rhombohedral La3MoO6 in R-3, #148
functional: r2SCAN+U+rVV10
elongation of the equilibrium morphology: 1
degree of flatness of the equilibrium particle shape: 1.05
percentage of total facet area from the dominant form in the equilibrium morphology: 31 %
weighted surface energy of the Wulff shape: 1.19 J/m^2
formation energy at a particle size of 5 nm: -3.151 eV per atom
sphericity Ψ of the equilibrium particle shape: 0.92

tetragonal ZrCo2Si2(104) in I4/mmm, #139, NM calculation
functional: r2SCAN meta-GGA
specific surface energy: 2.27 J/m^2

triclinic CsLa3In2Se6 in P-1, #2
functional: r2SCAN meta-GGA
mass density: 4.83 g cm⁻³
E_hull (compound itself excluded from the hull): 58 meV/atom
cohesive energy per atom: 4.44 eV per atom

tetragonal KLaFe2Co2As4 in P-4m2, #115
functional: r2SCAN meta-GGA
ΔE_f: -0.55 eV per atom

rhombohedral Cu4Mg3WO8 in R-3m, #166
functional: HSE06 hybrid DFT
calculated band gap in the presence of spin-orbit coupling: 1.72 eV
mass density: 5.64 g cm⁻³
E_hull (compound itself excluded from the hull): 61 meV/atom

orthorhombic AgS2 in Pnnm, #58
functional: r2SCAN+rVV10
average volume per atom: 19.8 Å³ per atom

triclinic Sn2(OH)Cl2F3 in P1, #1
functional: r2SCAN+rVV10
average volume per atom: 17.1 Å³ per atom

trigonal Na3Sn2GeP3 in P31m, #157
functional: r2SCAN+rVV10
average volume per atom: 24.1 Å³ per atom